DFT results

Within scalar-relativistic r2SCAN, an isolated pair of neutral Mg and Mo atoms (lowest electronic state found) is found to have an E(next) − E(lowest) for the electron configurations found at R = 2 Å of 0.03 eV, an E(next) − E(lowest) for the electron configurations found at R = 2.2 Å of 0.47 eV and an E(next) − E(lowest) for the electron configurations found at R = 2.4 Å of 0.87 eV.

Within scalar-relativistic r2SCAN, the Si + La system (two neutral atoms in free space) (lowest-energy electronic state found) is found to have an E(next) − E(lowest) for the electron configurations found at R = 0.7 Å of 0.36 eV, an E(next) − E(lowest) for the electron configurations found at R = 0.8 Å of 0.43 eV, an E(next) − E(lowest) for the electron configurations found at R = 0.9 Å of 0.55 eV, an E(next) − E(lowest) for the electron configurations found at R = 1 Å of 0.38 eV, an E(next) − E(lowest) for the electron configurations found at R = 1.3 Å of 0.54 eV and an E(next) − E(lowest) for the electron configurations found at R = 1.4 Å of 0.07 eV.

Within scalar-relativistic r2SCAN, the Mg + As system (two neutral atoms in free space) (lowest-energy electronic state found) is found to have an E(next) − E(lowest) for the electron configurations found at R = 2 Å of 0.68 eV, an E(next) − E(lowest) for the electron configurations found at R = 2.2 Å of 0.19 eV and an E(next) − E(lowest) for the electron configurations found at R = 2.4 Å of 0.18 eV.

the Ni + Hf system (two neutral atoms in free space) (lowest-energy electronic state found) was studied in scalar-relativistic r2SCAN, where its E(next) − E(lowest) for the electron configurations found at R = 1.3 Å equals 0.15 eV, its E(next) − E(lowest) for the electron configurations found at R = 1.4 Å equals 0.02 eV, its E(next) − E(lowest) for the electron configurations found at R = 1.5 Å equals 0.12 eV, its E(next) − E(lowest) for the electron configurations found at R = 1.6 Å equals 0.15 eV, its E(next) − E(lowest) for the electron configurations found at R = 1.8 Å equals 0.05 eV and its E(next) − E(lowest) for the electron configurations found at R = 2 Å equals 0.02 eV.

an isolated pair of neutral S and Zr atoms (lowest electronic state found) was studied in scalar-relativistic r2SCAN, where its E(next) − E(lowest) for the electron configurations found at R = 1.6 Å equals 0.22 eV, its E(next) − E(lowest) for the electron configurations found at R = 1.8 Å equals 0.36 eV and its E(next) − E(lowest) for the electron configurations found at R = 2 Å equals 0.58 eV.

the Mn + Hf system (two neutral atoms in free space) (lowest-energy electronic state found) was studied in scalar-relativistic r2SCAN, where its E(next) − E(lowest) for the electron configurations found at R = 0.3 Å equals 0.54 eV, its E(next) − E(lowest) for the electron configurations found at R = 0.35 Å equals 0.92 eV, its E(next) − E(lowest) for the electron configurations found at R = 0.4 Å equals 0.37 eV, its E(next) − E(lowest) for the electron configurations found at R = 0.45 Å equals 0.37 eV, its E(next) − E(lowest) for the electron configurations found at R = 0.5 Å equals 0.43 eV and its E(next) − E(lowest) for the electron configurations found at R = 0.6 Å equals 0.48 eV.

the Ge + Nb system (two neutral atoms in free space) (lowest-energy electronic state found) was studied in scalar-relativistic r2SCAN, where its E(next) − E(lowest) for the electron configurations found at R = 0.35 Å equals 0.92 eV, its E(next) − E(lowest) for the electron configurations found at R = 0.4 Å equals 0.10 eV, its E(next) − E(lowest) for the electron configurations found at R = 0.45 Å equals 0.33 eV, its E(next) − E(lowest) for the electron configurations found at R = 0.6 Å equals 0.07 eV, its E(next) − E(lowest) for the electron configurations found at R = 0.7 Å equals 0.60 eV and its E(next) − E(lowest) for the electron configurations found at R = 1 Å equals 0.82 eV.

Within scalar-relativistic r2SCAN, the Hf + Ta system (two neutral atoms in free space) (lowest-energy electronic state found) is found to have an E(next) − E(lowest) for the electron configurations found at R = 1.4 Å of 0.93 eV, an E(next) − E(lowest) for the electron configurations found at R = 1.5 Å of 0.70 eV, an E(next) − E(lowest) for the electron configurations found at R = 1.8 Å of 0.45 eV, an E(next) − E(lowest) for the electron configurations found at R = 2 Å of 0.02 eV and an E(next) − E(lowest) for the electron configurations found at R = 2.2 Å of 0.13 eV.

Within scalar-relativistic r2SCAN, the Zr + Xe system (two neutral atoms in free space) (lowest-energy electronic state found) is found to have an E(next) − E(lowest) for the electron configurations found at R = 0.6 Å of 0.53 eV, an E(next) − E(lowest) for the electron configurations found at R = 0.7 Å of 0.89 eV, an E(next) − E(lowest) for the electron configurations found at R = 0.9 Å of 0.15 eV, an E(next) − E(lowest) for the electron configurations found at R = 1 Å of 0.62 eV, an E(next) − E(lowest) for the electron configurations found at R = 1.1 Å of 0.36 eV and an E(next) − E(lowest) for the electron configurations found at R = 1.2 Å of 0.25 eV.

an isolated pair of neutral Mg and Nb atoms (lowest electronic state found) was studied in scalar-relativistic r2SCAN, where its E(next) − E(lowest) for the electron configurations found at R = 2.6 Å equals 0.04 eV.

Within scalar-relativistic r2SCAN, the Li + Hf system (two neutral atoms in free space) (lowest-energy electronic state found) is found to have an E(next) − E(lowest) for the electron configurations found at R = 1.2 Å of 0.54 eV, an E(next) − E(lowest) for the electron configurations found at R = 1.3 Å of 0.44 eV, an E(next) − E(lowest) for the electron configurations found at R = 1.4 Å of 0.33 eV, an E(next) − E(lowest) for the electron configurations found at R = 1.5 Å of 0.22 eV, an E(next) − E(lowest) for the electron configurations found at R = 1.6 Å of 0.11 eV and an E(next) − E(lowest) for the electron configurations found at R = 1.8 Å of 0.12 eV.

the B + Na system (two neutral atoms in free space) (lowest-energy electronic state found) was studied in scalar-relativistic r2SCAN, where its E(next) − E(lowest) for the electron configurations found at R = 0.25 Å equals 0.95 eV, its E(next) − E(lowest) for the electron configurations found at R = 0.4 Å equals 0.98 eV, its E(next) − E(lowest) for the electron configurations found at R = 0.45 Å equals 0.81 eV, its E(next) − E(lowest) for the electron configurations found at R = 0.5 Å equals 0.60 eV, its E(next) − E(lowest) for the electron configurations found at R = 0.6 Å equals 0.04 eV and its E(next) − E(lowest) for the electron configurations found at R = 0.7 Å equals 0.61 eV.

the Ar + Fe system (two neutral atoms in free space) (lowest-energy electronic state found) was studied in scalar-relativistic r2SCAN, where its E(next) − E(lowest) for the electron configurations found at R = 2.6 Å equals 0.13 eV, its E(next) − E(lowest) for the electron configurations found at R = 2.8 Å equals 0.13 eV and its E(next) − E(lowest) for the electron configurations found at R = 3 Å equals 0.11 eV.

the Mo + Sb system (two neutral atoms in free space) (lowest-energy electronic state found) was studied in scalar-relativistic r2SCAN, where its E(next) − E(lowest) for the electron configurations found at R = 1.3 Å equals 0.86 eV, its E(next) − E(lowest) for the electron configurations found at R = 1.4 Å equals 0.07 eV and its E(next) − E(lowest) for the electron configurations found at R = 1.6 Å equals 0.11 eV.

Within scalar-relativistic r2SCAN, the Mg + Cd system (two neutral atoms in free space) (lowest-energy electronic state found) is found to have an E(next) − E(lowest) for the electron configurations found at R = 1.1 Å of 0.05 eV, an E(next) − E(lowest) for the electron configurations found at R = 1.2 Å of 0.26 eV, an E(next) − E(lowest) for the electron configurations found at R = 1.3 Å of 0.49 eV, an E(next) − E(lowest) for the electron configurations found at R = 1.4 Å of 0.48 eV, an E(next) − E(lowest) for the electron configurations found at R = 1.5 Å of 0.34 eV and an E(next) − E(lowest) for the electron configurations found at R = 1.6 Å of 0.20 eV.

the Kr + Re system (two neutral atoms in free space) (lowest-energy electronic state found) was studied in scalar-relativistic r2SCAN, where its E(next) − E(lowest) for the electron configurations found at R = 0.35 Å equals 0.52 eV, its E(next) − E(lowest) for the electron configurations found at R = 0.45 Å equals 0.97 eV, its E(next) − E(lowest) for the electron configurations found at R = 0.9 Å equals 0.87 eV, its E(next) − E(lowest) for the electron configurations found at R = 1.1 Å equals 0.69 eV, its E(next) − E(lowest) for the electron configurations found at R = 1.3 Å equals 0.14 eV and its E(next) − E(lowest) for the electron configurations found at R = 1.4 Å equals 0.51 eV.

Within scalar-relativistic r2SCAN, the Nb + Bi system (two neutral atoms in free space) (lowest-energy electronic state found) is found to have an E(next) − E(lowest) for the electron configurations found at R = 0.5 Å of 0.47 eV, an E(next) − E(lowest) for the electron configurations found at R = 1.2 Å of 0.49 eV, an E(next) − E(lowest) for the electron configurations found at R = 1.3 Å of 0.09 eV, an E(next) − E(lowest) for the electron configurations found at R = 1.4 Å of 0.25 eV, an E(next) − E(lowest) for the electron configurations found at R = 1.5 Å of 0.15 eV and an E(next) − E(lowest) for the electron configurations found at R = 1.8 Å of 0.83 eV.

the Ca + Zn system (two neutral atoms in free space) (lowest-energy electronic state found) was studied in scalar-relativistic r2SCAN, where its E(next) − E(lowest) for the electron configurations found at R = 0.25 Å equals 0.85 eV, its E(next) − E(lowest) for the electron configurations found at R = 0.45 Å equals 0.59 eV, its E(next) − E(lowest) for the electron configurations found at R = 0.5 Å equals 0.64 eV, its E(next) − E(lowest) for the electron configurations found at R = 1.3 Å equals 0.97 eV, its E(next) − E(lowest) for the electron configurations found at R = 1.4 Å equals 0.82 eV and its E(next) − E(lowest) for the electron configurations found at R = 1.5 Å equals 0.65 eV.

Within scalar-relativistic r2SCAN, the Na + Cr system (two neutral atoms in free space) (lowest-energy electronic state found) is found to have an E(next) − E(lowest) for the electron configurations found at R = 0.3 Å of 0.65 eV, an E(next) − E(lowest) for the electron configurations found at R = 0.35 Å of 0.97 eV, an E(next) − E(lowest) for the electron configurations found at R = 0.4 Å of 0.81 eV, an E(next) − E(lowest) for the electron configurations found at R = 0.45 Å of 0.26 eV, an E(next) − E(lowest) for the electron configurations found at R = 0.5 Å of 0.12 eV and an E(next) − E(lowest) for the electron configurations found at R = 0.6 Å of 0.39 eV.

the Rh + Ag system (two neutral atoms in free space) (lowest-energy electronic state found) was studied in scalar-relativistic r2SCAN, where its E(next) − E(lowest) for the electron configurations found at R = 1 Å equals 0.14 eV, its E(next) − E(lowest) for the electron configurations found at R = 1.1 Å equals 0.51 eV, its E(next) − E(lowest) for the electron configurations found at R = 1.2 Å equals 0.08 eV, its E(next) − E(lowest) for the electron configurations found at R = 1.3 Å equals 0.14 eV, its E(next) − E(lowest) for the electron configurations found at R = 1.4 Å equals 0.18 eV and its E(next) − E(lowest) for the electron configurations found at R = 1.5 Å equals 0.34 eV.

the Ca + Ga system (two neutral atoms in free space) (lowest-energy electronic state found) was studied in scalar-relativistic r2SCAN, where its E(next) − E(lowest) for the electron configurations found at R = 1.6 Å equals 0.09 eV, its E(next) − E(lowest) for the electron configurations found at R = 1.8 Å equals 0.31 eV, its E(next) − E(lowest) for the electron configurations found at R = 2 Å equals 0.75 eV, its E(next) − E(lowest) for the electron configurations found at R = 2.4 Å equals 0.55 eV and its E(next) − E(lowest) for the electron configurations found at R = 2.6 Å equals 0.18 eV.

an isolated pair of neutral Rh and I atoms (lowest electronic state found) was studied in scalar-relativistic r2SCAN, where its E(next) − E(lowest) for the electron configurations found at R = 1.4 Å equals 0.80 eV, its E(next) − E(lowest) for the electron configurations found at R = 1.5 Å equals 0.97 eV, its E(next) − E(lowest) for the electron configurations found at R = 1.6 Å equals 0.98 eV, its E(next) − E(lowest) for the electron configurations found at R = 1.8 Å equals 0.66 eV, its E(next) − E(lowest) for the electron configurations found at R = 2 Å equals 0.22 eV and its E(next) − E(lowest) for the electron configurations found at R = 2.2 Å equals 0.04 eV.

an isolated pair of neutral P and Ir atoms (lowest electronic state found) was studied in scalar-relativistic r2SCAN, where its E(next) − E(lowest) for the electron configurations found at R = 1.1 Å equals 0.65 eV, its E(next) − E(lowest) for the electron configurations found at R = 1.2 Å equals 0.55 eV, its E(next) − E(lowest) for the electron configurations found at R = 1.8 Å equals 0.81 eV and its E(next) − E(lowest) for the electron configurations found at R = 2 Å equals 0.26 eV.

an isolated pair of neutral Zr and Tl atoms (lowest electronic state found) was studied in scalar-relativistic r2SCAN, where its E(next) − E(lowest) for the electron configurations found at R = 0.9 Å equals 0.15 eV, its E(next) − E(lowest) for the electron configurations found at R = 1 Å equals 0.41 eV, its E(next) − E(lowest) for the electron configurations found at R = 1.1 Å equals 0.31 eV, its E(next) − E(lowest) for the electron configurations found at R = 1.2 Å equals 0.09 eV, its E(next) − E(lowest) for the electron configurations found at R = 1.3 Å equals 0.12 eV and its E(next) − E(lowest) for the electron configurations found at R = 1.4 Å equals 0.22 eV.